Crystal	Symmetry	System	Method	Remark	Result
nickel disilicide (NiSi2)	Fm-3m	randomly distributed O interstitials, defect-to-lattice-site ratio 12.1:100	DFT (PBEsol)	many defects may have changed form on relaxing; not fully relaxed	density 4.63 g/cm³; volume change from the perfect crystal with as many sites (uncertain by 0.5 points or more) 10.4 %
adsorbed cyclo[CH(SiH3)CHCHCHCH] on the Si-terminated TaSi2(10-12) surface	-	-	rev-vdW-DF2	this method missed its lab check on binding energies; an adsorbed state has a lower form, perhaps behind a barrier; some starts fell apart, so it may be short-lived	harmonic free energy of adsorption at 10 Pa (200 °C) 0.28 eV; harmonic free energy of adsorption at 10 Pa (300 °C) 0.57 eV; harmonic free energy of adsorption at 10 Pa (400 °C) 0.86 eV